{"formula": "Σ11 (77-1)/(-5-57)[1-10] asymmetric tilt grain boundary in diamond-cubic Si", "xc": "DFT-r2SCAN", "remark": "a lower structure may exist; may depend on the cell's size", "nearest-neighbor Si-Si distance [Å]": 2.27}
{"formula": "twin boundary on (122) in C54 TiSi2", "case": "cell setting with a < b < c", "xc": "DFT-r2SCAN", "nearest-neighbor Si-Si distance (shortest) [Å]": 2.31, "minimum Si–Ti separation [Å]": 2.45, "nearest-neighbor Ti-Ti distance (shortest) [Å]": 2.91}